## β-phase Si₃N₄ (0001) surface with areal densities of 6.0 NH₂/nm² and 6.0 NH/nm², band of the symmetric N-H stretch of weakly hydrogen-bonded NH2 bonded to Si (7 modes per cell) at the reacting site before the step N-H* + MoCl5 → N-MoCl4* + HCl, A_cell = 1.5 nm²
r2SCAN+rVV10 results
remark: such values missed their lab check in r2SCAN+rVV10
ν̃_harm of the band's lowest-wavenumber component: 3496 1/cm
max. harmonic freq. in the band: 3500 1/cm

## clean 2×1-reconstructed Si(001) surface, band of the antisymmetric deformation of CH3 bonded to Si (2 modes per cell) at the reacting site after the step SiH3CH3(g) → SiH2CH3* + H* (at neighbouring atoms of two dimers in one row (bare Si and bare Ge)), A_cell = 2.4 nm²
r2SCAN+rVV10 results
remark: the product may have lower forms
ν̃_harm of the band's lowest-wavenumber component: 1432 1/cm
max. harmonic freq. in the band: 1439 1/cm

## OH-terminated α-cristobalite SiO₂(101) with 4.9 single Si-OH groups per nm², band of the Si-O stretch of OH bonded to Si (mixed with the torsion of OH bonded to Si; motion of the slab's own bonds; 2 modes per cell) at the reacting site after the step O-H* + Hf(NEtMe)4 → O-Hf(NEtMe)3* + HNEtMe, A_cell = 1.6 nm²
r2SCAN+rVV10 results
remark: such values missed their lab check in r2SCAN+rVV10; the product may have lower forms
ν̃_harm of the band's lowest-wavenumber component: 975 1/cm
max. harmonic freq. in the band: 980 1/cm